First-principles data

Crystal; Symmetry; Case; observed; Theory; Remark; Result
D019 Ti3Ga; -; [11-20] axis strained uniaxially by -0.75%; -; PET-MAD-S 1.6+D3(BJ) (machine-learned potential); -; frequency of the lowest Γ-point optical mode (negative values denote imaginary frequencies) 146.2 cm^-1
monoclinic HfSi2GeO8; Pm, No. 6; -; -; PBEsol; -; "hole effective mass (harmonic mean over directions) 5.695 m₀; GH 32.68 GPa; VRH Young's modulus 70.90 GPa; VRH Poisson's ratio 0.085; aggregate compressional wave velocity VP 4.079 km/s"
cubic Ba2SnTiO6; Fm-3m, No. 225; -1% biaxial strain parallel to (001); -; PBE; -; static dielectric constant ε0 35.3
orthorhombic BaPbZr2O6; Pmm2, No. 25; +1% biaxial strain parallel to (001); -; r2SCAN; -; volume per atom 15.0 Å³/atom
BaAl2ZrO6; P4/mmm; -; -; r2SCAN; -; calculated band gap 2.12 eV
trigonal NbCrN2; P3m1, No. 156; -; -; PBEsol; -; net spin moment 0.36 μB/atom
C15 MgZn2; Fd-3m; started as R32; MgZn2 (ε): formation enthalpy = -32.7 kJ/mol; revTPSS; doubtful: it includes the strain energy of another functional's geometry; heat of formation -0.13 eV per atom
cubic Sr6SnPbO2; Fm-3m, No. 225; -; -; PBE; -; volume per atom 28.0 Å³/atom
SrGa2As2; P21/c; -; -; PET-OMat-S (machine-learned potential); -; heat of formation -0.60 eV per atom
cubic Rb2AgCrF6; Fm-3m, No. 225; -; -; LDA; -; largest atomic spin magnetic moment 2.989 μ_B
RhCo3; Cmmm; +1.6% biaxial strain in the (010) plane; -; PBE; -; volume per atom 12.0 Å³/atom
NaCaSb; P4/nmm; -; -; LDA; -; hole effective mass (harmonic mean over directions) 1.796 m₀